At the mBEEF level, CuIn3As2Se2 (No. 115) (remark: doubtful: it includes the strain energy of another functional's geometry) shows a formation enthalpy of -0.39 eV per atom.
According to RPA@r2SCAN, intermetallic NbAu (No. 67) has a formation enthalpy of -0.12 eV per atom.
At the PBEsol+SOC level, Cs2SrH4 (cesium strontium hydride) (No. 139) shows a formation enthalpy of -0.34 eV per atom.
According to MACE-MPA-0 (machine-learned potential), NbCo4Al5 (P4/mmm) has a formation enthalpy of -0.55 eV per atom.